Compound & Space group & Case & Functional & Remark & Result \\
\hline
CdF2 & - & nanosheet, two monolayers stacked with a 180° twist, fluorine above cadmium & PBE+D3(BJ) & - & mean nearest-neighbor separation 2.272 Å \\
LiMg & P-3m1 & 4 + 4 superlattice & DFT (PBEsol) & doubtful & mean nearest-neighbor separation 3.071 Å; mean bond length at the Li site for 12-fold coordination 3.101 Å \\
BaSrZr2O6 & No. 123 & - & DFT (PBEsol) & doubtful & mean nearest-neighbor separation 2.239 Å; lattice parameter c 8.302 Å \\
BaSrPt2Al2 & Pmm2 & 2 + 2 superlattice & DFT (PBEsol) & doubtful: the k-mesh, or the interpolation on it, may be too coarse & mean nearest-neighbor separation 2.772 Å; lattice parameter a 4.165 Å; lattice parameter c 15.27 Å \\